Calculated properties

Nd$_{2}$MgGe$_{2}$ (space group No. 127), face: (0 0 1); r²SCAN, with faces that a learned potential relaxed and DFT didn't; formation energy of a 5 nm nanoparticle from MLIP-relaxed slabs (no DFT relaxation) -0.610 eV/atom